compound	space group	method	elastic constant C13 [GPa]	elastic constant C33 [GPa]	elastic constant C44 [GPa]	Poisson's ratio (Hill average)	longitudinal speed of sound in a polycrystal [km/s]	transverse speed of sound in a polycrystal [km/s]
MgCu2SiSe4	I-42m	PBEsol	56.72	82.55	33.11	0.342	4.588	2.249